Simulation summary

amorphous phase of In-Ga-Zn-O with 4:2:3 cation stoichiometry, O atom (bonded to 2 In, 1 Ga and 1 Zn; 2.57 Å from the defect) at an O vacancy (charge +2; the missing O was bonded to 2 In and 2 Zn; nearest metals In at 2.2 Å, Zn at 2.3 Å, Zn at 2.4 Å, In at 2.5 Å and In at 3.4 Å) | DFT (r2SCAN) (remark: such values missed their lab check; a learned potential made the glass) | C_Q (e²qQ/h) of ¹⁷O 3.58 MHz | EFG asymmetry parameter η 0.63
gas-phase dissociative electron attachment e⁻ + MoCl4(OiPr) → MoCl4⁻ + OiPr | ωB97M-V//ωB97X-D3(BJ) (remark: not checked against measurements) | thermodynamic threshold (T = 0 K) -0.60 eV